First-principles data

We ran HSE06 with spin–orbit coupling on conduction electrons in BaSi$_2$O$_2$N$_2$ [Pbcn] and found that its Seebeck coefficient (1e+18 cm⁻³ doping, 600 K) is -589 uV/K, its Seebeck coefficient (1e+19 cm⁻³ doping, 600 K) is -391 uV/K, its Seebeck coefficient (1e+20 cm⁻³ doping, 600 K) is -195 uV/K and its Seebeck coefficient (1e+21 cm⁻³ doping, 600 K) is -37 uV/K.
We ran DFT (r2SCAN) on TaInO$_4$ [Pnc2] and found that its 11 component of the elastic stiffness tensor in Voigt notation is 294 GPa, its 12 component of the elastic stiffness tensor in Voigt notation is 156 GPa, its 13 component of the elastic stiffness tensor in Voigt notation is 108 GPa, its 22 component of the elastic stiffness tensor in Voigt notation is 275 GPa, its 23 component of the elastic stiffness tensor in Voigt notation is 152 GPa and its 33 component of the elastic stiffness tensor in Voigt notation is 252 GPa.
When Cd$_5$Te$_4$S [R3m] (at 300 K) is calculated with r2SCAN+rVV10, the wavenumber below which modes carry 50% of the heat in a polycrystal with 100 nm grains is 31 cm-1 and the wavenumber below which modes carry 90% of the heat in a polycrystal with 100 nm grains is 84 cm-1.
We ran r2SCAN+rVV10 on Mg$_2$Ba$_3$Sb$_4$ [C2/m] (at 300 K) (remark: metallic, and in good metals electrons carry most of the heat; the lattice part leaves out scattering by electrons, so may be too high) and found that its grain-interior phonon thermal conductivity parallel to a at 100 nm grain size is 1.4 W/m·K, its single-grain lattice thermal conductivity κ$_l$ (b axis, 100 nm grain) is 1.9 W/m·K and its single-grain lattice thermal conductivity κ$_l$ (c axis, 100 nm grain) is 1.4 W/m·K.
When SiAs$_4$Se$_8$ [F-43m] is calculated with r2SCAN with spin–orbit coupling (remark: The undoped crystal's own electrons and holes change the coefficient by 10 μV/K or more up to 10¹⁸ per cm³ at 600 K and up to 10¹⁹ at 900 K, and the second set's often at heavier doping and lower temperature too. Those values, of which some even have their sign reversed, hang on the gap, and on giving electrons and holes the same relaxation time. r2SCAN usually makes a gap too narrow. HSE06 gives these bands a gap of 0.98 eV), the intrinsic S at 600 K is -241 uV/K and the intrinsic S at 900 K is -165 uV/K.
When zinc blende InSb [F-43m] is calculated with r2SCAN+rVV10 and r2SCAN, the wavenumber of the most intense Raman band is 178 cm-1.
We ran DFT (r2SCAN) on Mo$_3$BaSe$_3$ [P6$_3$/m] and found that its max. phonon frequency is 290 cm-1, its mean phonon frequency is 161 cm-1, its Debye temperature from the mean phonon frequency is 309 K, its largest phonon DOS gap is 0 cm-1, its zero-point vibrational energy is 29.9 meV per atom and its constant-volume specific heat capacity at 298 K is 0.249 J/g·K.
When CuMnInSe3 [Cm] is calculated with r2SCAN+rVV10, the percentage change in lattice constant a for a volume change of 1% is 0.33, the relative change in lattice constant b (%) for a volume expansion of 1% is 0.34 and the percent change in lattice parameter c per 1% change in volume is 0.33.
When La$_6$SbO$_{12}$ [R-3] is calculated with DFT (r2SCAN), the average on-site force constant of La is 145 N/m, the average on-site force constant of Sb is 424 N/m and the average on-site force constant of O is 122 N/m.
We ran r2SCAN+U and HSE06 on YCrWO6 [Pna21] and found that its 11 component of the elastic stiffness tensor in Voigt notation is 294 GPa, its 12 component of the elastic stiffness tensor in Voigt notation is 133 GPa, its 13 component of the elastic stiffness tensor in Voigt notation is 75.6 GPa, its 22 component of the elastic stiffness tensor in Voigt notation is 300 GPa, its 23 component of the elastic stiffness tensor in Voigt notation is 114 GPa and its 33 component of the elastic stiffness tensor in Voigt notation is 404 GPa.
When β-AuSe is calculated with r2SCAN+rVV10 (remark: may be too low, without LO-TO splitting), the max. phonon frequency is 237 cm-1.
We ran DFT (r2SCAN) on C14 Laves phase Mg$_2$Ba and found that its Ba-projected ⟨ω$_{ph}$⟩ is 62 cm-1 and its Mg-projected ⟨ω$_{ph}$⟩ is 151 cm-1.
We ran r2SCAN with spin–orbit coupling on holes in Sr2SnSe3 [Immm] and found that its Seebeck coefficient (1e+18 cm⁻³ doping, 300 K) is 621 uV/K, its Seebeck coefficient (1e+19 cm⁻³ doping, 300 K) is 423 uV/K, its Seebeck coefficient (1e+20 cm⁻³ doping, 300 K) is 228 uV/K and its Seebeck coefficient (1e+21 cm⁻³ doping, 300 K) is 51 uV/K.
We ran DFT (r2SCAN) on AgSbO$_3$ [C2/m] (at 600 K) and found that its lattice thermal conductivity (κ$_l$) along [100] is 2.0 W/m·K, its κ$_{lat}$ (b axis) is 1.5 W/m·K and its c-axis phonon thermal conductivity k$_{ph}$ is 0.96 W/m·K.
When holes in Al2CS [P-4m2] is calculated with r2SCAN with spin–orbit coupling (remark: The undoped crystal's own electrons and holes change the coefficient by 10 μV/K or more up to 10¹⁸ per cm³ at 900 K, and the second set's often at heavier doping and lower temperature too. Those values hang on the gap, and on giving electrons and holes the same relaxation time. r2SCAN usually makes a gap too narrow. HSE06 gives these bands a gap of 1.18 eV), the Seebeck coefficient (1e+18 cm⁻³ doping, 600 K) is 642 uV/K, the Seebeck coefficient (1e+19 cm⁻³ doping, 600 K) is 448 uV/K, the Seebeck coefficient (1e+20 cm⁻³ doping, 600 K) is 279 uV/K and the Seebeck coefficient (1e+21 cm⁻³ doping, 600 K) is 180 uV/K.
When Ba2CaCu2ZnO6 [P4/mmm] is calculated with DFT (r2SCAN), the Ba-projected ⟨ω$_{ph}$⟩ is 107 cm-1, the Ca-projected ⟨ω$_{ph}$⟩ is 217 cm-1, the Cu-projected ⟨ω$_{ph}$⟩ is 223 cm-1, the Zn-projected ⟨ω$_{ph}$⟩ is 176 cm-1 and the O-projected ⟨ω$_{ph}$⟩ is 355 cm-1.
When CrPdSbO$_6$ [P4$_2$nm] is calculated with r2SCAN+U, the magnetization M is 0.00 μB/atom.
We ran r2SCAN+rVV10 on TbRbS$_2$ [R-3m] (at 600 K) and found that its heat-carrier mean free path (median) is 12 nm, its median v$_g$ (heat carriers) is 2.1 km/s and its τ$_{median}$ of heat-conducting phonons is 5.8 ps.
When SrSiO$_3$ [P-1] is calculated with DFT (r2SCAN), the max. phonon frequency is 1088 cm-1, the frequency of the highest longitudinal optical (LO) mode at the Γ point is 1085 cm-1, the mean phonon frequency is 436 cm-1, the Debye temperature from the mean phonon frequency is 836 K, the largest phonon DOS gap is 105 cm-1 and the zero-point vibrational energy is 81.1 meV per atom.
When Ca4P2O [I4/mmm] is calculated with r2SCAN with spin–orbit coupling, the intrinsic S at 900 K is -412 uV/K.
When AlAuTi [P6$_3$/mmc] is calculated with DFT (r2SCAN) (remark: without LO-TO splitting), the highest phonon wavenumber at q = 0 (without LO–TO splitting) is 339 cm-1.
When BiMg2ScO6 [R3] is calculated with DFT (r2SCAN), the √⟨u²⟩ per Cartesian component for Bi at 0 K is 0.026 Å, the √⟨u²⟩ per Cartesian component for Mg at 0 K is 0.050 Å, the √⟨u²⟩ per Cartesian component for Sc at 0 K is 0.040 Å and the √⟨u²⟩ per Cartesian component for O at 0 K is 0.054 Å.
When YAM (Al$_2$Y$_4$O$_9$) is calculated with DFT (r2SCAN), the √⟨u²⟩ per Cartesian component for Y at 298 K is 0.067 Å, the √⟨u²⟩ per Cartesian component for Al at 298 K is 0.063 Å and the √⟨u²⟩ per Cartesian component for O at 298 K is 0.082 Å.
We ran HSE06 with spin–orbit coupling on conduction electrons in GaAgSeS [I2$_1$2$_1$2$_1$] and found that its Seebeck coefficient (1e+18 cm⁻³ doping, 600 K) is -350 uV/K, its Seebeck coefficient (1e+19 cm⁻³ doping, 600 K) is -167 uV/K and its Seebeck coefficient (1e+20 cm⁻³ doping, 600 K) is -52 uV/K.